1. tetragonal In5Ir4Pd (P4/mmm, no. 123): r2SCAN states at the Fermi level 0.30 per eV per atom
2. orthorhombic Nb5Te (Cmmm, no. 65): r2SCAN states at the Fermi level 0.62 per eV per atom
3. marcasite-type MnSb2: r2SCAN states at the Fermi level 0.36 per eV per atom
4. tetragonal BaMg2NiZn (P4/mmm, no. 123): r2SCAN states at the Fermi level 0.49 per eV per atom
5. tetragonal AlIn5Sr (P4/mmm, no. 123): r2SCAN states at the Fermi level 0.38 per eV per atom
6. monoclinic Pt2SSc6 (P2_1/c, no. 14): r2SCAN states at the Fermi level 0.85 per eV per atom
7. monoclinic Al3Au2Ca2 (C2/m, no. 12): r2SCAN states at the Fermi level 0.48 per eV per atom
8. La2MgPt2Zn3 (Cm): r2SCAN states at the Fermi level 0.42 per eV per atom
9. NbIr2Zn (I4/mmm): r2SCAN states at the Fermi level 0.31 per eV per atom
10. orthorhombic NiPdRh (Pmm2, no. 25): r2SCAN states at the Fermi level 1.16 per eV per atom
11. monoclinic Pd8RhV2 (C2/m, no. 12): r2SCAN states at the Fermi level 0.77 per eV per atom
12. rhombohedral K3PbPu3Se8 (R-3m, no. 166): r²SCAN+rVV10 states at the Fermi level 0.59 per eV per atom
13. Ti2PtCu (I4/mmm): r2SCAN states at the Fermi level 0.88 per eV per atom
14. Ca2MnSi2 (C2/m): r2SCAN states at the Fermi level 0.29 per eV per atom
15. SrRuZnGa2 (P4/mmm): r2SCAN states at the Fermi level 0.29 per eV per atom
16. tetragonal BCr: r2SCAN states at the Fermi level 0.47 per eV per atom
17. orthorhombic Al8Cu3Zn2 (Cmmm, no. 65): r2SCAN states at the Fermi level 0.27 per eV per atom
18. orthorhombic AlLaMgNi (Cmc2_1, no. 36): r2SCAN states at the Fermi level 0.36 per eV per atom
19. orthorhombic CHf3Sn (Cmcm, no. 63): r2SCAN states at the Fermi level 0.41 per eV per atom
20. ZnInSn (P-1): r2SCAN states at the Fermi level 0.36 per eV per atom
21. YNiRu2Ga4 (R-3m): r2SCAN states at the Fermi level 0.54 per eV per atom
22. HfZrCSb (P-6m2): r2SCAN states at the Fermi level 0.46 per eV per atom
23. hexagonal Cu4Ge2Ni3 (P-62m, no. 189): r2SCAN states at the Fermi level 0.36 per eV per atom
24. tetragonal GeMn4Nb9 (I4/mcm, no. 140): r2SCAN states at the Fermi level 0.71 per eV per atom